Calculations on the (100) surface of Ga4RhN5 (P-4m2) with r2SCAN meta-GGA yield a specific surface energy of 1.75 J/m2.
Calculations on CoGe2 (Cmce) with r2SCAN meta-GGA yield a ρ of 8.00 g/cc, a formation energy with respect to competing phases of 60 meV atom⁻¹, an E_coh per atom of 4.17 eV atom⁻¹ and a density of states at the Fermi level of 0.33 per eV per atom. Measurements on CoGe2 (face-centered orthorhombic) find a density of 7.5 g/cm³.
Calculations on TlMgB5O10 (P21/c) with r2SCAN meta-GGA yield a bulk modulus B of 127 GPa.
Calculations on Th2Pt2In (P4/mbm) with r2SCAN meta-GGA yield a heat of formation of -1.20 eV atom⁻¹.
Calculations on ordered MgTe0.875S0.125 (P-43m) with r2SCAN+rVV10 yield a ρ of 3.65 g/cc, a formation energy with respect to competing phases of 25 meV atom⁻¹ and an E_coh per atom of 3.28 eV atom⁻¹.
With r2SCAN meta-GGA, we obtain for Ag24GaSi7O32 (R3) an atomic volume of 13.1 Å3/atom.
With r2SCAN+rVV10, we obtain for LiCuCdSiSe2S2 (C2) a shear modulus μ of 23 GPa and an E of 61 GPa.
With HSE06 hybrid DFT, we obtain for t-Na3SbS4 a calculated minimum direct energy gap of 3.10 eV and a calculated SOC-corrected band gap of 3.09 eV.